SOGGA gives a (1 1 0)-oriented surface of Pt4Rh4Mo (I4/mmm) (11.5 Å film) a density of states within about 0.2 eV of the Fermi level of 1.068 states/eV per atom.
DFT (r2SCAN) predicts that the (0001) surface of HfGe2 (P6222) (16.3 Å film) (remark: doubtful) has a density of states within about 0.2 eV of the Fermi level of 0.427 states/eV per atom.
M06-HF predicts that PNO (P32) has a calculated widest gap near the Fermi level of 12.92 eV and a calculated gap between filled and empty levels of 12.92 eV.
rev-vdW-DF2 gives an As substitutional on Se (site 3 of 4) in ReTa3Se8 (Imm2) (12.5% As) a density of states within about 0.4 eV of the Fermi level of 0.411 states/eV per atom.
DFT (r2SCAN) predicts that Ga2Y6SeS11 (Cm) (remark: doubtful) has a mean electron mass of 0.67 electron masses.
DFT (LDA) predicts that a (10-10) slab of Al2MgB6 (about 14 Å thick ({11-20} on the underlying hexagonal axes)) (remark: doubtful) has a work function of 5.24 eV.
mBEEF gives the (110) surface of ZrPtPdIn (F-43m) (6.9 Å film) (remark: doubtful: it includes the strain energy of another functional's geometry) a surface energy of 1.29 J/m².
PET-OMat-S (machine-learned potential) gives Pt2Rh3Cr (Cm) a volume of 14.2 Å³ per atom.